Calculated properties

According to DFT (PBEsol), HfZrGa6 (I4mm, tetragonal) has a ΔE_f of -0.50 eV atom⁻¹. According to r2SCAN+rVV10, cubic aluminum nitride (F-43m, cubic) (temperature: 300) has a phonon thermal conductivity κ_ph in the direction where it is highest, from the Boltzmann equation with r2SCAN at room temperature of 321.45 W/mK, an average lattice thermal conductivity κ_L at room temperature without isotope scattering (Boltzmann transport equation, r2SCAN) of 321.80 W/mK, a relative weight of four-phonon processes in the scattering of heat-conducting phonons at room temperature (r2SCAN Boltzmann transport) of 2.0 %, a MFP below which phonons contribute 50% of κ_lat at room temperature (r²SCAN, BTE) of 173.5 nm, a κ_L along a at room temperature (BTE, r2SCAN) of 321.45 W/mK and a κ_L along b at room temperature (r2SCAN, phonon BTE) of 321.45 W/mK. As measured, AlN (wurtzite, P63mc) has a thermal conductivity of 2.5 W/(cm K) (single crystal, 300 K). According to DFT (r2SCAN), Mg2HfB6 (P6/mmm) has a volume of 9.7 Å³/atom. According to r2SCAN+U, Nb2V4O9 (P3c1, trigonal) has a ρ_calc of 5.37 g/cm³ and a decomposition energy ΔE_d (compound minus competing phases) of 12 meV/atom. At the DFT (r2SCAN) level, VZn2 (P63/mmc, hexagonal) shows a largest atomic magnetic moment of 2.10 Bohr magnetons, a J_s of 0.00 T, an unsigned degree of spin polarisation at E_F of 0.00 % and an E(lowest non-FM order) − E(FM) of -232 meV per magnetic atom. According to DFT (r2SCAN), PdAs3 (Im-3, cubic) has a room-temperature resistivity of 63.3 μΩ·cm. According to hybrid DFT (HSE06), Ti3Po2O10 (Pbcn, orthorhombic) (remark: without LO-TO splitting) has a highest-frequency Γ mode without LO–TO splitting of 874 1/cm. At the phonons alone in r2SCAN, at 300 K level, Ta4ReC4 (I4/m, tetragonal) shows a r2SCAN electron mean free path at room temperature of 3.6 nm. At the DFT (r2SCAN) level, RbBa3O2 (Cmcm, orthorhombic) shows a calculated band gap of 0.00 eV. According to DFT (r2SCAN), Ta3Nb3Sn2 (Amm2) has a bulk modulus K of 173 GPa. At the G₀W₀@r2SCAN, with spin-orbit coupling where it matters, at 300 K level, 2H-tungsten diselenide (start: r²SCAN, carriers: electrons) shows an electron DOS effective mass (G0W0) of 1.68 m_e. According to DFT (r2SCAN), Nb4N5 (I4/m, tetragonal) has a ρ_calc of 7.24 g/cm³, a cohesive energy E_c of 6.75 eV atom⁻¹ and a density of states at the Fermi level of 0.197 per eV per atom.